With GFN1-xTB (tight binding), we obtain for Mo4SSe7 (Cm) (+0.8% biaxial strain in the (100) plane) (remark: doubtful: it relaxed to a cell whose proportions differ from the given one's by over 8%) an electron effective mass of 0.98 electron masses.
Calculations on trigonal Cd₃Be₃S₅Se (P3m1) (+1% uniaxial strain parallel to [0001]) with DFT (PBEsol) yield an electron effective mass of 0.22 electron masses.
Calculations on orthorhombic ordered Mo₀.₇₅W₀.₂₅S₂ (Imm2) (-0.75% uniaxial strain parallel to [001]) with DFT (PBE) (remark: doubtful) yield an electron effective mass of 0.57 electron masses.
Calculations on trigonal Cs₅RbBr₆ (P3̄m1) with DFT (PBEsol) yield an electron effective mass of 0.37 electron masses.
With PBE+D3(BJ), we obtain for hexagonal Al₄N₃P (P6̄m2) (remark: doubtful: the gap is so narrow that the bands may be inverted) an electron effective mass of 0.08 electron masses.
Calculations on trigonal HfSiC₂ (P3m1) (-3% biaxial strain parallel to (0001)) with WC yield an electron effective mass of 0.95 electron masses.
With DFT (PBE), we obtain for orthorhombic KScZr₂O₆ (Amm2) an electron effective mass of 1.72 electron masses.
Calculations on tetragonal BaAl₂TiO₆ (P4/mmm) (with the lattice vectors of BaAl₂HfO₆) with DFT (PBE) yield an electron effective mass of 0.98 electron masses.
With PBE+D3, we obtain for rhombohedral InGaZnO₄ (IGZO) (R3m) an electron effective mass of 0.18 electron masses. In experiments on InGaZnO4 (amorphous), the electron mass is 0.34 m_e.
Calculations on trigonal MgCdZn₂Te₄ (P3m1) with DFT (PBEsol) yield an electron effective mass of 0.09 electron masses.
Calculations on tetragonal Ba₃SnTi₂O₉ (P4/mmm) (-0.8% uniaxial strain parallel to [001]) with DFT (PBE) yield an electron effective mass of 0.67 electron masses.
With SCAN, we obtain for orthorhombic In₂B₃N₅ (Fmm2) an electron effective mass of 0.51 electron masses.
With DFT-LDA, we obtain for orthorhombic HfGeO₄ (hafnium germanate) (Cmmm) an electron effective mass of 0.34 electron masses.
Calculations on orthorhombic ordered W₀.₂₅Mo₀.₇₅Se₂ (Imm2) (+1.6% biaxial strain parallel to (010)) with PBE+D3(BJ) (remark: doubtful) yield an electron effective mass of 0.58 electron masses.
With r2SCAN meta-GGA, we obtain for cubic BaSrTi₂O₆ (BST50) (Fm3̄m) an electron effective mass of 0.62 electron masses.
Calculations on orthorhombic LiAuO (Cmme) with revPBE yield an electron effective mass of 0.56 electron masses.